Calculated properties

We ran r²SCAN+rVV10 on the reaction N2H4 → NHNH2* + H* (dissociative adsorption) on bare siloxane-terminated α-quartz SiO$_{2}$(0001) (periodic cell with a 1.44 nm² cross section) (remark: the saddle covers only part of the step; the saddle may be that of another motion) and found that its saddle-point distance R(H···O) of the bond formed in the reaction is 0.98 Å, its saddle-point distance R(N···Si) of the bond formed in the reaction is 1.75 Å, its TS bond length of the scissile H-N bond is 2.36 Å, its TS bond length of the scissile O-Si bond is 1.96 Å and its imaginary wavenumber of the transition state (lower limit) is 219 cm-1.